First-principles data

reaction Mo((CH3)3CN)2Cl2* + H* → Mo((CH3)3CN)2Cl* + HCl* on Mo(110); optB88-vdW//rev-vdW-DF2 (remark: the same calculation in rev-vdW-DF2 missed its lab check; probably too high; only an estimate, as no saddle converged); E_a relative to separately adsorbed reactants 2.43 eV
the reaction acac* + H2O* → Hacac* + OH* on Ir(211), Hacac: acetylacetone (enol), acac: acetylacetonate; r²SCAN+rVV10//rev-vdW-DF2 (remark: the same calculation in rev-vdW-DF2 missed its lab check); E_a relative to separately adsorbed reactants 0.31 eV